* SiO$_{2}$ (amorphous, Si:OH = 6:1, model formula Si$_{36}$O$_{75}$H$_{6}$), reaction Si-O + NH3 → Si-NH2 + H-O of one molecule with one Si-O bond, site selected for a low-lying product state, Si–O distance 1.62 Å, first shell of 4 O for the attacked Si and 2 Si for the leaving O, Si–O–Si = 152°: PBE0-D3(BJ) on r2SCAN+rVV10 geometries (remark: barely checked against measurements; the glass is a bond-switching model; probably about 0.2 eV too low, to judge by coupled cluster on molecules) saddle-point energy (isolated molecule + pristine glass taken as zero) 0.65 eV, ΔE‡ relative to the molecule's lowest minimum beside the bond 1.42 eV
* amorphous Al2O3 with 7.2 OH per nm², reaction O-H* + HfCp2Cl2 → O-Hf(C5H5)Cl2* + CpH (HfCp2Cl2 = dichlorobis(cyclopentadienyl)hafnium), 1.11 nm² cell: HSE06-D3(BJ)//r2SCAN+rVV10 (remark: r2SCAN+rVV10 missed its lab check on barriers; one patch of a glass that a learned potential made; the slab has a lower form) energy barrier with respect to the adsorbed state 1.01 eV, apparent activation energy relative to the separated reactants -0.52 eV
* pristine ($\bar{1}$11) facet of m-HfO$_{2}$, surface O atom (bonded to 3 Hf, and to Hf of the adsorbate; 0.4 Å below the adsorbate-free surface's top heavy atom) beside intact adsorbed HfCp(NMe2)3, coverage 0.76 × 10¹⁴ cm⁻²: r2SCAN ΔSCF on r2SCAN+rVV10 geometries (remark: its lab check passed, but had no case like this) E$_{B}$(O 1s) (adsorbate-free surface E$_{vac}$ = 0, calibrated to one experimental line) 535.18 eV, O 1s core-level shift with respect to the substrate line -0.30 eV, initial-state contribution to the substrate-referenced oxygen 1s binding-energy shift -0.15 eV, relaxation contribution to the O 1s chemical shift with respect to the substrate peak -0.15 eV
* wurtzite aluminium nitride, point defect Au$_\text{i}$, lowest-energy structure on the migration pathway: HSE06 (remark: not checked against measurements) trace of the relaxation volume tensor for q = +1, E$_{F}$ at the VBM 19.8 Å^3, relaxation volume ΔV$_{rel}$ of the +1 charge state, Fermi energy at the conduction band edge 26.8 Å^3
* bare Cu2O(111), ordered monolayer of the phosphonic acid C18H39O3P (R-PO(OH)2 → RPO3H* + H*, R = octadecyl, H* on a surface anion), 4.84 molecules per nm², 3 per cell: optB88-vdW on rev-vdW-DF2 geometries (remark: not checked against measurements; a non-stoichiometric surface may be more stable; not every molecule is bonded to the surface; protons moved, so the layer isn't quite the equation's product; includes a rearrangement of the surface) per-molecule reaction energy ΔE$_{r}$ (from the uncoated surface and gaseous reactant, ΔE$_{r}$ < 0 favorable) -4.14 eV
* CH2CH adsorbed on Ir(111) precovered with 7.8 CH per nm², 1.03 nm² cell: rev-vdW-DF2 shortest C-Ir distance (adsorbate C, surface Ir) 2.08 Å, C–H bond length in the adsorbate 1.10 Å, length of the C–C bond in the adsorbed state 1.48 Å
* 4-atom Ru cluster on the bare RuO$_{2}$(110) surface, lowest in energy among the flat-lying isomers: PBEsol (remark: the slab's magnetism may be an artefact) min. d(Ru–Ru), intracluster 2.22 Å, nearest-neighbor distance to a surface O atom 1.95 Å, Q$_{Bader}$ of the cluster 1.63 e, net spin magnetisation of the cluster by Hirshfeld partitioning 1.7 Bohr magnetons, binding energy of the cluster to the surface, relative to the free cluster in the same frozen geometry (positive if bound) 9.63 eV
* pristine (100) surface of TiN, H2 adsorbed, supercell area of 1.16 nm²: r2SCAN+rVV10 nearest-neighbour distance from the molecule's H to surface Ti 2.24 Å, total Bader charge of the adsorbed molecule -0.02 e
* the aqueous conversion of [TiO(C2H3O2)(H2O)4]⁺ (distorted pentagonal bipyramidal, singlet, ligand bound by 2 carboxyl O) to [TiO(C2H4O2)(OH)(H2O)3]⁺ (octahedral, singlet, ligand bound by 1 carboxyl O, protonated at carboxyl O), balanced by liquid water; ligand, in any protonation state: acetate: ωB97M-V/SMD//B3LYP-D4 with no outer waters (remark: not checked against measurements) Gibbs energy change under standard-state conditions at 25 °C 9.3 kJ mol⁻¹
* NH$_{3}$(a) + I(a) → NH$_{2}$(a) + HI(a) step on a β-Mo$_{2}$N(001) slab with both Mo and N in the terminating layer: rev-vdW-DF2 breaking N-H bond distance at the TS 2.58 Å, d$_{TS}$(H-I), forming bond 1.69 Å, modulus of the imaginary harmonic frequency of the transition structure on a rigid slab 158 cm⁻¹, Bader charge on the adsorbate in the transition state (net) -0.48 e, ΔZPE‡ (forward) -0.21 eV
* an O vacancy holding one H in amorphous InGaZnO4 of low density (4.75 g/cm³), mean over sites: DD-PBE0 + transition-state theory with r2SCAN prefactors (remark: a learned potential made the glass; not checked against measurements) order of magnitude (log10) of the per-second rate of the lowest-barrier H hop among the metals at 100 °C, charge state +1 -8.1, order of magnitude (log10) of the per-second rate of the lowest-barrier H hop among the metals at 250 °C, charge state +1 -1.8, order of magnitude (log10) of the per-second rate of the lowest-barrier H hop among the metals at 400 °C, charge state +1 1.7
* breakup of the free negative ion HfCl$_{3}$I⁻ into HfCl$_{2}$I and Cl⁻ fragments: ωB97M-V//ωB97X-D3(BJ) (remark: not checked against measurements) dissociation energy D_0 2.97 eV
* titanium monocarbide (Fm$\bar{3}$m), vacancy-mediated Au diffusion, C sublattice, paired with V_C, rich limits at the elemental references or the onset of spontaneous vacancy formation, other compounds not considered: r2SCAN (remark: this method missed its lab check; diffusion in real samples may be far faster) activation energy of diffusion with equilibrium vacancies, Ti-rich 3.09 eV, activation energy of diffusion with equilibrium vacancies, C-rich 3.88 eV
* ZrO2 (Pca21), Al on Zr's site: r2SCAN with HSE06 band edges (remark: a further charge may be stable; this method missed its lab check) maximum stable charge state 1 e, lowest charge state that is stable -1 e
* amorphous InGaZnO_x (In/Ga/Zn molar ratio 3/1/2), O atom (bonded to 1 In, 1 Ga and 2 Zn at 1.85 to 2.25 Å), quenched, defect-free, sample ID 3: LAK on r2SCAN geometries (remark: such values missed their lab check; a learned potential made the glass) nuclear quadrupole coupling constant C_Q of ¹⁷O -2.60 MHz
* amorphous InGaZnO_x (In/Ga/Zn molar ratio 1/1/2), Zn atom (bonded to 3 O at 1.89 to 1.95 Å), quenched, defect-free, sample ID 4: HSE06 on r2SCAN geometries (remark: such values missed their lab check; a learned potential made the glass) nuclear quadrupole coupling constant C_Q of ⁶⁷Zn 50.8 MHz